Formula & Symmetry & System & Theory & Remark & Result & lab value \\
\hline
NbPO5 & P4/nmm & Si substituting for P, 1 in 4 & WC & doubtful & net magnetic moment of the simulation cell (spin only) 0.002 Bohr magnetons; largest local spin magnetic moment μ$_{spin}$ 0.000 Bohr magnetons & - \\
MoPt2-type Pt$_2$V & Immm & (110) surface plane, 8.9 Å film & r2SCAN & - & DOS near E$_F$ (about ±0.2 eV) 1.130 states/eV per atom & - \\
ordered AlP$_{0.5}$As$_{0.25}$Sb$_{0.25}$ & P-42m & $\mathrm{C_{P}}$ center, 1 in 8 & SevenNet-0 (machine-learned potential) & - & substitution energy E$_{sub}$ 2.0 eV & - \\
zircon-type ZrSiO$_4$ & - & $\mathrm{Si_{Zr}}^{×}$ center, 36-atom cell & HSE06@PBE & - & calculated maximum gap around the Fermi energy 5.116 eV; calculated energy gap between occupied and unoccupied states 5.116 eV & undoped ZrSiO4 (body-centred tetragonal, I41/amd): band gap = 6.5 eV (approximate) \\
Cd3S2Se & Imm2 & (010) surface, 12.6 Å film & PBEsol & - & CBM depth below vacuum 4.6 eV & - \\
CsCl-type cesium bromide & - & - & B3PW91 & - & calculated band gap E$_g$ 5.9 eV & band gap = 7.3 eV (CsCl type, mostly low-temperature values) \\
ordered W$_{0.5}$Mo$_{0.5}$O$_3$ & P4mm & $\mathrm{Ta_{W}}$ center, 1 in 4 & LDA & - & lattice parameter along the a axis 5.299 Å; c lattice constant 3.904 Å; average nearest-neighbor distance at the 6-coordinate dopant site 1.962 Å; lattice volume change on a per-atom basis 0.888 % & - \\
YCI & C2/m & Sc substituting for Y, 12.5% Sc & r2SCAN+D3(BJ) & - & DOS near E$_F$ (about ±0.4 eV) 0.257 states/eV per atom & - \\
antifluorite K2Se & Fm-3m & - & LDA & - & lattice parameter along the a axis 7.466 Å & a = 7.68 Å (fluorite, X-ray diffraction) \\
Mo2GeSi3 & Amm2 & - & SevenNet-0 (machine-learned potential) & - & ΔH$_f$ -0.5 eV atom⁻¹ & - \\
GeO$_4$PbZn$_2$ & - & isolated sheet & MACE-MPA-0 (machine-learned potential) & doubtful: the cell and its end members may not have kept one structure & mixing enthalpy ΔH$_{mix}$ with respect to ZnPbO$_2$ and ZnGeO$_2$ in the same 2D structure -39.38 meV atom⁻¹ & - \\
BaCa$_2$F$_6$ & C2/m & - & PBE+D3(BJ) & - & atomic volume 16 A^3/atom & - \\